Formula, Space group, Functional, "Near-Fermi-level density of states (DOS, window half-width ≈ 0.2 eV) [states/eV per atom]"
strontium mercury germanide (SrHg₂Ge₂), I4/mmm, HSE06, 0.254